First-principles data

With r²SCAN+rVV10, we obtain for InZnLiN$_{2}$ (space group P$\bar{4}$m2) an E$_{f}$ of -0.3 eV atom⁻¹.
With r2SCAN, we obtain for PtCsP (space group P2$_{1}$/c) an E$_{f}$ of -0.7 eV atom⁻¹.
With r²SCAN+rVV10, we obtain for GaNaCs$_{2}$Br$_{6}$ (space group Fm$\bar{3}$m) an E$_{f}$ of -1.6 eV atom⁻¹.
Calculations on OsLiB (space group Fdd2) (no spin) with r2SCAN yield an E$_{f}$ of -0.2 eV atom⁻¹.
With PBE, we obtain for ZrTaB4 (space group P6/mmm) an E$_{f}$ of -0.9 eV atom⁻¹.
Calculations on CsCu2I3 (space group Cmcm) with r2SCAN yield an E$_{f}$ of -0.7 eV atom⁻¹.
Calculations on Mg$_{2}$CaN$_{2}$ (space group P$\bar{3}$m1) with PBE yield an E$_{f}$ of -0.8 eV atom⁻¹.
Calculations on BeBa$_{2}$O$_{3}$ (space group Cmc2$_{1}$) with r2SCAN yield an E$_{f}$ of -2.8 eV atom⁻¹.